compound, space group, method, result
magnesium copper indium sulfide MgCu2In2S5, "Cc, monoclinic", r2SCAN meta-GGA, crystal density 4.183 g/cm3; average nearest-neighbor distance ⟨dNN⟩ 2.354 Å; cell parameter a 6.785 Å; lattice constant b 19.73 Å; c-axis length 6.784 Å; angle β between the conventional lattice vectors a and c 108.8 degrees
TlInCdGeS4, I222, r2SCAN meta-GGA, crystal density 5.264 g/cm3; average nearest-neighbor distance ⟨dNN⟩ 2.532 Å; cell parameter a 6.526 Å; lattice constant b 7.779 Å; c-axis length 7.861 Å; average of the 2 shortest interatomic distances from the S site 2.408 Å